Simulation summary

Si(111) with one Cl on each top Si atom, etch step Cl2(g) → Cl (held as an anion, near the surface but with no covalent bond to it) + Cl (on its neighbour Si and the site's own Si), with the surface's Si-Si (the named bond) parted (the first reaction of Cl2 near the Si-Si back bond of (*Si)2SiCl2; once the site has reacted with 1 Cl2), 1.15 nm² cell
functional: r2SCAN+rVV10
remark: not checked against measurements; an adsorbed atom starts beneath the surface; includes the strain of a crowded layer
adsorption energy before reaction (negative if bound): -0.20 eV
reaction energy (from the separated reactants to the product): -0.31 eV

α-quartz SiO2(0001) with 9.7 F per nm², etch step (*O)2SiF2 + ClF3(g) → (*O)SiF3 + *OClF2 (ClF3 breaking the Si-O back bond), 1.44 nm² cell
functional: rev-vdW-DF2//r2SCAN+rVV10
remark: not checked against measurements
adsorption energy before reaction (negative if bound): -0.23 eV